Calculated properties

At the r²SCAN level, C40 VGe2 in P6422 shows an ωp of 2.78 eV, a Fermi velocity vF (rms) of 3.45 ×10⁵ m/s, an electrical resistivity times electron MFP of 26.1 ×10⁻¹⁶ Ω m², a lowest plasma frequency ωp of 2.64 eV, a Drude plasma energy (maximum over directions) of 3.03 eV and a product of resistivity and electron mean free path along the most favourable axis of 23.9 ×10⁻¹⁶ Ω m². According to r²SCAN, monoclinic Sc6PSe5 in C2/m has an ωp of 2.60 eV, a Fermi velocity vF (rms) of 3.33 ×10⁵ m/s, an electrical resistivity times electron MFP of 26.2 ×10⁻¹⁶ Ω m², a lowest plasma frequency ωp of 2.03 eV, a Drude plasma energy (maximum over directions) of 3.09 eV and a product of resistivity and electron mean free path along the most favourable axis of 19.5 ×10⁻¹⁶ Ω m². At the r²SCAN level, rhombohedral Cu4Ga3 in R-3 shows an ωp of 6.58 eV, a Fermi velocity vF (rms) of 9.15 ×10⁵ m/s, an electrical resistivity times electron MFP of 11.3 ×10⁻¹⁶ Ω m², a lowest plasma frequency ωp of 6.48 eV, a Drude plasma energy (maximum over directions) of 6.77 eV and a product of resistivity and electron mean free path along the most favourable axis of 10.3 ×10⁻¹⁶ Ω m². At the r²SCAN level, orthorhombic Sr2Pd2GaAl in Ibam shows an ωp of 4.60 eV, a Fermi velocity vF (rms) of 5.91 ×10⁵ m/s, an electrical resistivity times electron MFP of 14.7 ×10⁻¹⁶ Ω m², a lowest plasma frequency ωp of 2.29 eV, a Drude plasma energy (maximum over directions) of 5.41 eV and a product of resistivity and electron mean free path along the most favourable axis of 10.8 ×10⁻¹⁶ Ω m². According to r²SCAN, tetragonal Ba3SrIn4 in P4/mmm has an ωp of 0.87 eV, a Fermi velocity vF (rms) of 3.15 ×10⁵ m/s, an electrical resistivity times electron MFP of 232 ×10⁻¹⁶ Ω m², a lowest plasma frequency ωp of 0.80 eV, a Drude plasma energy (maximum over directions) of 0.91 eV and a product of resistivity and electron mean free path along the most favourable axis of 212 ×10⁻¹⁶ Ω m². At the r2SCAN+rVV10 level, orthorhombic Y4SbTe3 in Cmmm shows an ωp of 4.47 eV, a Fermi velocity vF (rms) of 6.82 ×10⁵ m/s, an electrical resistivity times electron MFP of 17.8 ×10⁻¹⁶ Ω m², a lowest plasma frequency ωp of 4.30 eV, a Drude plasma energy (maximum over directions) of 4.66 eV and a product of resistivity and electron mean free path along the most favourable axis of 16.7 ×10⁻¹⁶ Ω m². According to r²SCAN, tetragonal Hf2Ni2Rh4C in I4/mmm has an ωp of 0.86 eV, a Fermi velocity vF (rms) of 4.02 ×10⁵ m/s, an electrical resistivity times electron MFP of 285 ×10⁻¹⁶ Ω m², a lowest plasma frequency ωp of 0.79 eV, a Drude plasma energy (maximum over directions) of 0.89 eV and a product of resistivity and electron mean free path along the most favourable axis of 257 ×10⁻¹⁶ Ω m². At the r²SCAN level, tetragonal Sr2Au3ZnGe4 in P-4m2 shows an ωp of 4.59 eV, a Fermi velocity vF (rms) of 7.15 ×10⁵ m/s, an electrical resistivity times electron MFP of 17.9 ×10⁻¹⁶ Ω m², a lowest plasma frequency ωp of 3.35 eV, a Drude plasma energy (maximum over directions) of 5.09 eV and a product of resistivity and electron mean free path along the most favourable axis of 14.5 ×10⁻¹⁶ Ω m². At the r²SCAN level, orthorhombic Y2CoNi in Amm2 shows an ωp of 2.17 eV, a Fermi velocity vF (rms) of 2.48 ×10⁵ m/s, an electrical resistivity times electron MFP of 31.0 ×10⁻¹⁶ Ω m², a lowest plasma frequency ωp of 0.63 eV, a Drude plasma energy (maximum over directions) of 2.70 eV and a product of resistivity and electron mean free path along the most favourable axis of 21.8 ×10⁻¹⁶ Ω m². At the r²SCAN level, Mg5TaPt6 in Cmmm shows an ωp of 5.18 eV, a Fermi velocity vF (rms) of 7.06 ×10⁵ m/s, an electrical resistivity times electron MFP of 13.7 ×10⁻¹⁶ Ω m², a lowest plasma frequency ωp of 3.15 eV, a Drude plasma energy (maximum over directions) of 6.35 eV and a product of resistivity and electron mean free path along the most favourable axis of 9.31 ×10⁻¹⁶ Ω m². At the r²SCAN level, monoclinic Pd8PtAl2 in C2/m shows an ωp of 3.89 eV, a Fermi velocity vF (rms) of 3.74 ×10⁵ m/s, an electrical resistivity times electron MFP of 14.0 ×10⁻¹⁶ Ω m², a lowest plasma frequency ωp of 3.29 eV, a Drude plasma energy (maximum over directions) of 4.22 eV and a product of resistivity and electron mean free path along the most favourable axis of 11.5 ×10⁻¹⁶ Ω m². According to r²SCAN, rhombohedral Ba3Pd2Pt7 in R-3m has an ωp of 2.83 eV, a Fermi velocity vF (rms) of 3.52 ×10⁵ m/s, an electrical resistivity times electron MFP of 24.0 ×10⁻¹⁶ Ω m², a lowest plasma frequency ωp of 1.26 eV, a Drude plasma energy (maximum over directions) of 3.35 eV and a product of resistivity and electron mean free path along the most favourable axis of 17.5 ×10⁻¹⁶ Ω m². At the r²SCAN level, orthorhombic Hf2ZnGe4 in Cmcm shows an ωp of 3.07 eV, a Fermi velocity vF (rms) of 5.60 ×10⁵ m/s, an electrical resistivity times electron MFP of 32.4 ×10⁻¹⁶ Ω m², a lowest plasma frequency ωp of 1.54 eV, a Drude plasma energy (maximum over directions) of 3.63 eV and a product of resistivity and electron mean free path along the most favourable axis of 24.0 ×10⁻¹⁶ Ω m². According to r²SCAN, Ca2MgPt4Sb3 in P-4m2 has an ωp of 4.42 eV, a Fermi velocity vF (rms) of 6.28 ×10⁵ m/s, an electrical resistivity times electron MFP of 16.4 ×10⁻¹⁶ Ω m², a lowest plasma frequency ωp of 4.35 eV, a Drude plasma energy (maximum over directions) of 4.55 eV and a product of resistivity and electron mean free path along the most favourable axis of 16.0 ×10⁻¹⁶ Ω m². According to r²SCAN, orthorhombic ScHfSi2 in Amm2 has an ωp of 3.52 eV, a Fermi velocity vF (rms) of 4.75 ×10⁵ m/s, an electrical resistivity times electron MFP of 19.2 ×10⁻¹⁶ Ω m², a lowest plasma frequency ωp of 2.73 eV, a Drude plasma energy (maximum over directions) of 4.59 eV and a product of resistivity and electron mean free path along the most favourable axis of 11.3 ×10⁻¹⁶ Ω m². According to r²SCAN, monoclinic W2Ru3Os3 in Pm has an ωp of 5.49 eV, a Fermi velocity vF (rms) of 4.27 ×10⁵ m/s, an electrical resistivity times electron MFP of 7.50 ×10⁻¹⁶ Ω m², a lowest plasma frequency ωp of 4.66 eV, a Drude plasma energy (maximum over directions) of 6.81 eV and a product of resistivity and electron mean free path along the most favourable axis of 4.93 ×10⁻¹⁶ Ω m².